DFT results

r2SCAN meta-GGA predicts that an O atom (bonded to 2 Ga and 1 Zn at 1.83 to 1.97 Å) in InGaZnO4 (amorphous, low density, 5.53 g/cm³) (defect-free, quenched sample 4) (remark: such values missed their lab check; a learned potential made the glass) has a ¹⁷O quadrupolar coupling constant C_Q of -5.03 MHz and an electric-field-gradient (EFG) asymmetry η of 0.88.